Calculated properties

formula	symmetry	case	functional	remark	result	experimental value
Ag2CuRbSeTe	Cm	-	PBEsol	-	mean electronic relative permittivity 6.004; long-wavelength refractive index (mean over directions) 2.450	-
LiKSSe4	I-4	-	PBEsol	doubtful	mean electronic relative permittivity 7.861; long-wavelength refractive index (mean over directions) 2.804	-
CaSe2SnSr2Te2	P2/m	+3.6% shear strain between [001] and [010]	N12	-	mean electronic relative permittivity 7.721; long-wavelength refractive index (mean over directions) 2.779	-
K2Na2SSe	P4mm	-	AK13	-	mean electronic relative permittivity 2.708; long-wavelength refractive index (mean over directions) 1.646	-
O2Ti	Pa-3	on the lattice of GeO2	PBEsol+U	-	mean electronic relative permittivity 7.891; long-wavelength refractive index (mean over directions) 2.809; birefringence (extraordinary less ordinary index) 0.000	unstrained O2Ti (phase not stated): refractive index 2.7 (at 632 nm, 298 K); unstrained O2Ti (rutile, P42/mnm): electronic permittivity 7.3 (square of refractive index), size of the birefringence 0.287 (visible)
HgMg3S3Se	R3m	-	PBEsol	doubtful	mean electronic relative permittivity 5.538; long-wavelength refractive index (mean over directions) 2.353	-
Cd2GeO4	C2/m	-	EV93	doubtful	mean electronic relative permittivity 5.151; long-wavelength refractive index (mean over directions) 2.269	-
Ag2F5Sc	Immm	at 1.5 GPa	N12	-	mean electronic relative permittivity 2.863; long-wavelength refractive index (mean over directions) 1.692	-
Cl2FY	C2/c	-	r2SCAN	-	mean electronic relative permittivity 3.251; long-wavelength refractive index (mean over directions) 1.803	-
AgNa2RbS2	Pnnm	-	PBEsol	-	mean electronic relative permittivity 3.875; long-wavelength refractive index (mean over directions) 1.968	-
ordered Sr0.5Ca0.5Cl2	Cmmm	-	r2SCAN	-	mean electronic relative permittivity 2.550; long-wavelength refractive index (mean over directions) 1.597	-
Pb2SSeTe2Zn2	Pm	-	PBEsol	doubtful	mean electronic relative permittivity 11.97; long-wavelength refractive index (mean over directions) 3.461	-
CsF6Fr2Sc	I4/m	-	PBEsol	-	mean electronic relative permittivity 2.480; long-wavelength refractive index (mean over directions) 1.575; birefringence (extraordinary less ordinary index) 0.009	-
Sb2O5	Fdd2	+2% biaxial strain in the (001) plane, other dimensions held	r²SCAN+D3(BJ)-ATM	-	mean electronic relative permittivity 3.978; long-wavelength refractive index (mean over directions) 1.994	unstrained Sb2O5 (phase not stated): refractive index 2 (mean index)
BaCu2HfS4	I222	-	AK13	-	mean electronic relative permittivity 5.207; long-wavelength refractive index (mean over directions) 2.282	-
BaO6S2Sr	R-3	-	r²SCAN+D4	-	mean electronic relative permittivity 2.789; long-wavelength refractive index (mean over directions) 1.670; birefringence (extraordinary less ordinary index) -0.076	-